Simulation summary

triclinic C<sub>10</sub>H<sub>11</sub>NO<sub>3</sub>S (P-1, triclinic)
functional: r2SCAN+rVV10
mean Bader charge (C): 0.14 e
mean Bader charge (H): 0.08 e
mean Bader charge (O): -1.31 e
mean Bader charge (N): -1.41 e
mean Bader charge (S): 3.12 e

orthorhombic intermetallic BaSrZn<sub>3</sub> (Cmcm, orthorhombic)
functional: r2SCAN+rVV10
mean Bader charge (Ba): 0.97 e
mean Bader charge (Sr): 1.35 e
mean Bader charge (Zn): -0.77 e

triclinic C<sub>16</sub>H<sub>12</sub>O<sub>3</sub> (P-1, triclinic)
functional: r2SCAN+rVV10
mean Bader charge (C): 0.17 e
mean Bader charge (H): 0.07 e
mean Bader charge (O): -1.15 e

orthorhombic sodium copper fluoride Na<sub>2</sub>CuF<sub>5</sub> (Imm2, orthorhombic)
functional: DFT (r2SCAN)
mean Bader charge (Na): 0.92 e
mean Bader charge (Cu): 1.72 e
mean Bader charge (F): -0.71 e

trigonal cesium indium neptunium bromide CsInNpBr<sub>6</sub> (P312, trigonal)
functional: r2SCAN+U
mean Bader charge (Cs): 0.89 e
mean Bader charge (In): 0.78 e
mean Bader charge (Np): 2.17 e
mean Bader charge (Br): -0.64 e

TiIrTe4 (P2/m)
functional: r2SCAN+rVV10
mean Bader charge (Ti): 1.47 e
mean Bader charge (Ir): -0.35 e
mean Bader charge (Te): -0.28 e

cubic titanium cobalt boride Ti<sub>3</sub>Co<sub>20</sub>B<sub>6</sub> (Fm-3m, cubic)
functional: DFT (r2SCAN)
mean Bader charge (Ti): 1.48 e
mean Bader charge (Co): -0.06 e
mean Bader charge (B): -0.54 e

trigonal lanthanum mercury technetium oxide LaHgTc<sub>2</sub>O<sub>8</sub> (P-3m1, trigonal)
functional: r2SCAN+rVV10
mean Bader charge (La): 2.27 e
mean Bader charge (Hg): 0.12 e
mean Bader charge (Tc): 2.53 e
mean Bader charge (O): -0.93 e